Computed values

Calculations on Pt7ZnBi2P2 [No. 139] with r²SCAN yield a states at Fermi level with spin-orbit coupling of 0.53 per eV per atom.
With r²SCAN, we obtain for Zr2NbRu [No. 123] an absorption of a small sphere in water (400 to 700 nm) of 13 μm²/μm³ and an absorption of a small sphere in water (700 to 1350 nm) of 4.5 μm²/μm³.
Calculations on Rb2NaCmF6 [No. 87] with r²SCAN yield a sizes of spin moments (with spin-orbit coupling, Cm) of 6.17 μB and a net spin moment (with spin-orbit coupling) of 6.83 μB per formula unit.
Calculations on C20H24N2 [No. 2] with r²SCAN+rVV10 yield a field gradient Vzz (N) of -8.84 ×10²¹ V/m², a field gradient's asymmetry (N) of 0.26, a quadrupole coupling size (N) of 4.37 MHz and a highest NQR line (N) of 3.56 MHz.
With r²SCAN+rVV10, we obtain for Y4GeTe2Se [No. 10] a volume of 26.8 Å³ per atom.
Calculations on Ba2Pd2Ga [No. 71] with r²SCAN yield a states at the Fermi level per eV per atom of its element (Ba 5d) of 0.53, a states at the Fermi level per eV per atom of its element (Pd 4d) of 0.26, a states at the Fermi level per eV per atom of its element (Ga 4s) of 0.038 and a states at the Fermi level per eV per atom of its element (Ga 4p) of 1.03.
Calculations on Ba2In2O5 [No. 25] with r²SCAN yield an electron effective mass of 0.26 electron masses.
Calculations on SrAu2Al3 [No. 12] with r²SCAN yield an elastic constant (C46) of -0.5 GPa.
Calculations on CrAmO3 [No. 62] with r²SCAN+U yield a calculated least direct gap of 0.42 eV and a calculated band gap with spin-orbit coupling of 0.23 eV.
Calculations on CuC4N10H10Br2 [P-1] with r²SCAN+rVV10 yield a site moments (Cu) of 0.58 μB and a site moments (Br) of 0.10 μB.
With r²SCAN, we obtain for K2Pt [No. 225] a volume of 35.8 Å³ per atom.
With r²SCAN+U, we obtain for Li2VO(P2O7) [P21/c] a formation energy of -2.54 eV per atom.
With r²SCAN+rVV10 shifted to the HSE06 gap, we obtain for Rb3LaPm2S6 [No. 12] a refractive index at 589 nm (perpendicular to the ab plane) of 2.16, a refractive index at 589 nm (along b) of 2.29 and a refractive index at 589 nm (along a) of 2.29.
With r²SCAN, we obtain for Hf4TaFe5 [No. 123] a states at the Fermi level per eV per atom of its element (Hf 5d) of 0.25, a states at the Fermi level per eV per atom of its element (Ta 5d) of 0.52 and a states at the Fermi level per eV per atom of its element (Fe 3d) of 0.36.
With r²SCAN+rVV10, we obtain for K3AlSe3 [P21/c] a volume of 30.2 Å³ per atom.
Calculations on La3Rh2Pt2Ge4 [No. 71] with r²SCAN yield a calculated band gap with spin-orbit coupling of 0.00 eV.
Calculations on Na3Mn2CrS6 [No. 12] with r²SCAN yield a magnetic moment of 0.00 μB per atom.
With r²SCAN, we obtain for Cs2NaCrH6 [No. 164] a mean Bader basin volume (Cs) of 42.0 Å³, a mean Bader basin volume (Na) of 10.1 Å³, a mean Bader basin volume (Cr) of 11.2 Å³ and a mean Bader basin volume (H) of 14.6 Å³.
With r²SCAN, we obtain for Y3SbS2 [No. 164] a wavelength (dip in reflectance) of 450 nm and a reflectance (dip in reflectance) of 22 %.
Calculations on C11H14BrKN4O2Pt [No. 12] with r²SCAN + SOC yield a r2SCAN gap with the coupling of 2.89 eV.
Calculations on C22H22MnN8O6S2 [P-1] with r²SCAN+rVV10 yield an elastic constant (C24) of 2.6 GPa, an elastic constant (C25) of -1.8 GPa, an elastic constant (C26) of 4.5 GPa, an elastic constant (C34) of -0.3 GPa, an elastic constant (C35) of 2.4 GPa and an elastic constant (C36) of -0.2 GPa.
Calculations on Cd2O(OH)2 [P-3m1] with r²SCAN+rVV10 shifted to the HSE06 gap yield a refractive index at long wavelengths of 1.92, an electronic permittivity of 3.70, a refractive index at 589 nm of 2.01, a birefringence at long wavelengths of 0.114, a birefringence at 589 nm of 0.188 and an onset of direct absorption at 1 per μm of 2.39 eV.
With r²SCAN, we obtain for TaNi4Ir [No. 216] a formation energy of -0.32 eV per atom.
With r²SCAN, we obtain for La2NiSi [No. 160] a colour CIELAB (L*) of 75, a colour CIELAB (a*) of -1, a colour CIELAB (b*) of -1 and a colour CIELAB (C*) of 2.
With r²SCAN+rVV10, we obtain for NbCl4 [No. 12] a gap slope with pressure of -39.2 meV/GPa, a calculated gap slope with log volume of 0.65 eV, a calculated least direct gap slope with log volume of 0.46 eV and a hydrostatic bulk modulus of 16.6 GPa.
Calculations on CsNaLiAs [No. 11] with r²SCAN+rVV10 shifted to the HSE06 gap yield a calculated onset above band gap of 0.40 eV, an onset of direct absorption at 10 per μm of 2.19 eV, a direct absorption at 589 nm of 7.6 per μm and an efficiency of an ideal solar cell 0.5 μm thick by direct absorption of 25.4 %.
Calculations on CaPt3Al2 [No. 191] with r²SCAN (remark: metallic, and in good metals electrons carry most of the heat) yield a bulk over shear modulus of 1.81, a longitudinal sound speed of 4.89 km/s, a transverse sound speed of 2.76 km/s, a mean sound speed of 3.07 km/s, a Debye temperature of 351 K and a minimum lattice thermal conductivity of 0.86 W/(m K).
Calculations on Pd3Ag4Au4 [No. 38] with r²SCAN yield an interband ε2 (0.5 eV) of 91, an interband ε2 (0.75 eV) of 47, an interband ε2 (1 eV) of 24, an interband ε2 (1.25 eV) of 17, an interband ε2 (1.5 eV) of 16 and an interband ε2 (2 eV) of 14.
With r²SCAN, we obtain for Ag4AuIn [No. 12] (remark: metallic, and in good metals electrons carry most of the heat) a bulk over shear modulus of 4.11, a longitudinal sound speed of 3.47 km/s, a transverse sound speed of 1.49 km/s, a mean sound speed of 1.68 km/s, a Debye temperature of 191 K and a minimum lattice thermal conductivity of 0.52 W/(m K).
With r²SCAN, we obtain for Sr3Ni2Sn4 [C2/m] (remark: metallic, and in good metals electrons carry most of the heat) a bulk over shear modulus of 1.92, a longitudinal sound speed of 3.78 km/s, a transverse sound speed of 2.10 km/s, a mean sound speed of 2.34 km/s, a Debye temperature of 233 K and a minimum lattice thermal conductivity of 0.50 W/(m K).
Calculations on LaScGa2 [No. 225] with r²SCAN yield an absorption of a small sphere in water (400 to 700 nm) of 14 μm²/μm³ and an absorption of a small sphere in water (700 to 1350 nm) of 3.5 μm²/μm³.
Calculations on Au2MnIn [No. 225] with r²SCAN yield a magnetisation of 0.70 T and a spin polarisation at Fermi level of -31 %.